First-principles data

compound & space group & method & remark & formation energy [eV/atom] \\
\hline
MoNi & P4/mmm & r²SCAN & doubtful: it includes the strain energy of another functional's geometry & 0.13 \\
W$_3$TaS$_5$Se$_3$ & #156 & LDA & doubtful: it includes the strain energy of another functional's geometry & -0.90 \\